{"compound": "ZnAlSbTe", "space_group": "R3m", "method": "r²SCAN", "electronic permittivity by r2SCAN": 9.02}
{"compound": "RbNaPbO3", "space_group": "Cmcm", "method": "r²SCAN", "electronic permittivity by r2SCAN": 3.50}
{"compound": "V3LaO9", "space_group": "No. 11", "method": "r²SCAN", "electronic permittivity by r2SCAN": 4.30}
{"compound": "Sr2TeF2", "space_group": "No. 139", "method": "r²SCAN", "electronic permittivity by r2SCAN": 4.13}